First-principles data

formula & space group & case & functional & remark & surface energy σ [J/m²] \\
\hline
(110) CuInTeS surface & I212121 & - & r²SCAN+rVV10 & - & 0.50 \\
Ta8Os3Ir5Be3Al3Sn5 & R3m & (11-20) surface & r²SCAN & - & 2.27 \\
(001) HgBeTe2 surface & I-42d & - & r²SCAN+rVV10 & - & 0.49 \\
(101) Y2Cu2O5 surface & Pna21 & - & r²SCAN+U+rVV10 & may be polar & 1.46 \\
Be3Rh2I12 & P622 & (0001) surface & r²SCAN & - & 0.01 \\
(105) Ni13Pt11 surface & I4/mmm & - & r²SCAN & - & 2.02 \\
(010) CaMgSnSiP4 surface & Pc & - & r²SCAN & - & 0.63 \\
(1-11) MoCd8As15 surface & P1 & - & r²SCAN+rVV10 & may be polar & 0.56 \\
HfCu4Ag & F-43m & (111) surface & r²SCAN & - & 1.81 \\
(101) BaB2C2 surface & P4/mbm & - & r²SCAN & - & 1.05 \\
(10-10) YRh5 surface & P6/mmm & - & r²SCAN & - & 1.92 \\
(110) ordered Sn0.125Ge0.5Si0.375 surface & P-43m & - & r²SCAN & may be polar & 1.18 \\
(100) Sn9Te10 surface & P4/mmm & - & r²SCAN+rVV10 & - & 0.33 \\
(100) WReON3H2 surface & Pm & - & r²SCAN+rVV10 & may be polar & 3.96 \\
Eu3(BO3)2 & C2/c & (11-2) surface & r²SCAN & - & 0.72 \\
(10-1) Zr2O3Se surface & P21 & - & r²SCAN & - & 0.77 \\
(221) Ti2WNi surface & Fm-3m & spin-restricted & r²SCAN & - & 2.68 \\
(20-1) AgZn23O24 surface & C2/m & - & r²SCAN & - & 0.89 \\
(312) Mg4Zn7O11 surface & Cc & - & r²SCAN & - & 1.25 \\
CsCuHfSe3 & Cmcm & (011) surface & r²SCAN & - & 0.37 \\
Ag6(TeO6)(O2) & R-3 & (3-1-21) surface plane & r²SCAN & - & 0.62 \\
FeNiSi4 & P4/mmm & (201) surface, no spin & r²SCAN & - & 1.74 \\
Y4HfN5 & I4 & (001) surface & r²SCAN & - & 1.18 \\
(131) Sc4GeS2 surface & Cmcm & - & r²SCAN+rVV10 & - & 1.25 \\
(10-11) ScZnAsS surface & R3m & - & r²SCAN+rVV10 & - & 0.97 \\
(001) Mg2CuIn8 surface & P4/mmm & - & r²SCAN & - & 0.44 \\
(311) ThCu4Au surface & F-43m & - & r²SCAN & - & 1.61 \\
(101) Sr2CaF6 surface & Immm & - & r²SCAN+rVV10 & - & 0.53 \\
(10-2) Cs6Pb5InBr18 surface & P-1 & - & r²SCAN+rVV10 & - & 0.27 \\
(10-12) HfTi2SbN2 surface & P63/mmc & - & GGA-PBEsol & - & 1.37 \\
(112) La2Pt5B2 surface & P4/mmm & - & r²SCAN & - & 0.76 \\
(10-1) CaAl3SiN5 surface & P21 & - & r²SCAN & - & 1.74 \\